TPSS run on ordered PbS0.6Se0.4(010) slab in Immm, no. 71, 9.2 Å thick film finished: IP = 4.47 eV
r2SCAN+D3(BJ) run on LuOBiS2 in P4/nmm, no. 129, 2D slab, 2-layer finished: IP = 4.90 eV
PBE+D3(BJ) run on rutile GeO2(001) slab, 7.3 Å thick film finished: IP = 7.05 eV
DFT (LDA) run on Ge(001) slab, 7.1 Å slab, dangling bonds saturated with H finished: IP = 4.99 eV
LAK run on Sr3P4(010) slab in Fdd2, no. 43, 12.9 Å thick film finished: IP = 3.44 eV
PBE+D3(BJ) run on Hf2ZrS3Se3 in Cm, no. 8, 2D slab, 1-layer slab finished: IP = 5.73 eV
HSE06@PBE run on InSe(001) slab in Pnnm, no. 58, 8.3 Å thick film finished: IP = 5.70 eV
DFT-PBE run on Sc4AlInN6(010) slab in C2/m, no. 12, 9.4 Å thick film finished: IP = 3.52 eV
HSE06@PBE run on Si3N4, (0001) film, about 7 Å thick, with As for the outermost N finished: IP = 5.86 eV
r2SCAN+rVV10 run on ordered In0.5Ga0.5S in R3m, no. 160, 2D slab, 1-layer slab (remark: doubtful) finished: IP = 6.48 eV
DFT-r2SCAN run on Bi2Te3 in R-3m, no. 166, 2D slab, 3-layer finished: IP = 5.01 eV [lab value: Bi2Te3 (R-3m): ionisation energy = 5.3 eV (photoemission threshold)]
PBE0@PBE run on TlAlBr4 in C2/m, no. 12, 2D slab, 2-layer finished: IP = 7.48 eV